Simulation summary

amorphous phase of In-Ga-Zn-O with 3:1:2 cation stoichiometry, In atom (bonded to 6 O; 3.55 Å from the defect) at an O vacancy holding one H (charge -1; as H on metal; the missing O was bonded to 2 In, 1 Ga and 1 Zn; nearest metals Zn at 1.9 Å, Ga at 2.0 Å, In at 2.1 Å, In at 2.4 Å and Ga at 3.4 Å) / LAK on r²SCAN geometries (remark: such values missed their lab check, which had only other elements; a learned potential made the glass; it may ionize in a larger cell; metals trap two of the electrons, and in HSE06 such forms are almost never as stable as charge +1) / quadrupole coupling C_Q of ¹¹⁵In 194 MHz
hydrogen-terminated Si(001)-2×1 surface, in-plane strain −1.5% (positive = tensile), neutral As atom on Si's site, 2.29 nm² surface cell / r²SCAN+rVV10 / mean length of the As atom's bonds to the host (in the top atomic layer) 2.41 Å / mean length of the As atom's bonds to the host (in the second atomic layer) 2.41 Å / mean length of the As atom's bonds to the host (in the third atomic layer (between the dimer rows)) 2.44 Å / mean length of the As atom's bonds to the host (in the third atomic layer (under a dimer row)) 2.39 Å / mean length of the As atom's bonds to the host (in the fourth atomic layer (between the dimer rows)) 2.43 Å / mean length of the As atom's bonds to the host (in the fourth atomic layer (under a dimer row)) 2.38 Å
gas-phase reaction SnMe(NMe2)3 + HF → SnMeF(NMe2)2 + HNMe2 / r²SCAN-D4//PBE0-D3(BJ) (remark: not checked against measurements) / reaction enthalpy at 298 K -78.1 kJ/mol
Yb substituting for Al at the 180° domain wall on (21-30) in wurtzite AlN, IDB* structure, kink-kink separation 2.5 cells, kink-mediated wall motion using the existing kinks, defect charge state q = 0, areal density 1/(82 Å²) on the wall / LDA on r²SCAN+rVV10 geometries (remark: not checked against measurements) / barrier for the wall to step through the defect (easier direction) 0.767 eV / barrier for the wall to step through the defect (harder direction) 0.792 eV / highest overall climb for the wall to pass the defect (easier direction) 1.096 eV / highest overall climb for the wall to pass the defect (harder direction) 1.123 eV / barrier for the same area of wall without the defect 0.976 eV
bismuth-doped SiGe (F-43m) with a dopant concentration of 8.7×10²⁰ atoms/cm³ (3.7% of the germanium replaced), periodically doped ordered alloy, neutral impurities, r2SCAN cell parameters from before doping, excluding SOC / LAK on r²SCAN geometries (remark: not checked against measurements) / energy of the conduction valley at L relative to the band edge (undoped host) 0.451 eV / change on doping in the energy of the conduction valley at L relative to the band edge 0.011 eV
gaseous Co(OH), name: hydroxocobalt / ωB97M-V//ωB97X-D3(BJ) (remark: spin-contaminated) / ground-state spin multiplicity 3
an O vacancy near the interface of amorphous Hf0.5Zr0.5O2 on amorphous SiO2, 5.6 Å into the amorphous Hf0.5Zr0.5O2 from interface 1, at a site bonded to 3 Zr / HISS (remark: one site in one model; not converged with the cell's size; a lower structure may be missing; the same calculation in HSE06 missed its lab check) / transition level above valence band of amorphous Hf0.5Zr0.5O2 (+2/+1) 4.70 eV
neutral Ca atom interacting with a neutral La atom in vacuum, lowest-energy electronic solution found, vs. two non-interacting atoms / scalar-relativistic r²SCAN (remark: not checked against measurements; r2SCAN's free La atom has a configuration that isn't the lowest in CCSD(T)) / interaction energy (1 Å apart) 176.9 eV / interaction energy (1.1 Å apart) 117.9 eV / interaction energy (1.2 Å apart) 80.00 eV / interaction energy (1.3 Å apart) 55.07 eV / interaction energy (1.4 Å apart) 38.53 eV / interaction energy (1.5 Å apart) 27.08 eV
free-standing (112) slab of tetragonal (P42/nmc) ZrO2 with 8 cation layers, orientation given for a 3.6 × 3.6 × 5.2 Å bulk cell, each surface carrying 3 adsorbed HCl per 37 Å² / one-shot HSE06 on r²SCAN+rVV10 orbitals and geometries (remark: not checked against measurements; it may have no barrier to the lower form; sensitive to the arrangement of H; only metastable) / change in ionisation energy from the bare film (from the bulk band edge, mean of both faces) 2.53 eV
ZnF2(110) with one added ZnF2 unit, reaction Zn* + 2 F* + 2 Sn(acac)2(g) → Zn(acac)2(g) + 2 SnF(acac)(g) at the added Zn atom (originally bonded to 5 F), 1.65 nm² cell / r²SCAN+rVV10 (remark: this method missed its lab check on which materials etch) / overall reaction energy per atom removed 1.00 eV
single fluorine atom substituted into the palladium lattice 1.9 Å beneath the (100) face / RPBE on rescaled rev-vdW-DF2 geometries (remark: the same calculation in rev-vdW-DF2 missed its lab check on pure metals; metastable, as the impurity lies over 1 eV lower away from the site) / substitution energy (F taken from gaseous HF minus ½ H2, Pd returned to solid Pd) 2.92 eV / segregation energy (from the like site 3.9 Å deep, negative if this site is favored) 0.09 eV
4H-SiC (P63mc), Ti on Si's site next to a vacancy of C, on the hexagonal site of C and the quasi-cubic site of Si, net spin 1 μB at charge -1 and 0 μB at charge -2 / r2SCAN (remark: such energies were too low in their lab check) / vertical emission energy if radiative (electron capture at charge -1) 0.10 eV / vertical photoionization energy (electron release from charge -2) 0.91 eV / vertical emission energy if radiative (hole capture at charge -2) 1.69 eV / vertical photoionization energy (hole release from charge -1) 2.50 eV
CH2CHCH adsorbed on Al/Ni-terminated NiAl(110) / rev-vdW-DF2 / shortest bond from adsorbate C to surface Al 2.00 Å / shortest bond from adsorbate C to surface Ni 2.07 Å / longest C-H bond length within the adsorbate 1.13 Å / longest C-C bond length within the adsorbate 1.47 Å
gaseous SeMe(SMe), name: (methanethiolato)(methyl)selenium / PBE0-D3(BJ)//ωB97X-D3(BJ) (remark: not checked against measurements) / vertical ionization energy 8.51 eV / adiabatic ionization energy 7.74 eV / adiabatic electron affinity 0.39 eV / anion vertical detachment energy 1.74 eV
GaAs (space group F-43m) doped with Al to 1.4×10²¹ cm⁻³ (6.25% substitution of Ga), periodic neutral impurities, r2SCAN lattice of the undoped host, spin-orbit coupling neglected / LAK on r²SCAN geometries (remark: not checked against measurements) / shift of the valence band edge on doping (aligned at the host's cores) -0.030 eV / spectral weight kept by the valence band edge 99 % / share of the valence band edge on Al 0.9 % / shift of the conduction band edge on doping (aligned at the host's cores) 0.064 eV / spectral weight kept by the conduction band edge 98 % / share of the conduction band edge on Al 1.3 %
dissociation of cyclo[CH(O)CH2CH2CHCHCH2CH2CH]* into COD* and O* on the Ir(111) surface, cod: 1,5-cyclooctadiene / RPBE//rev-vdW-DF2 / activation barrier from the adsorbed reactant 0.94 eV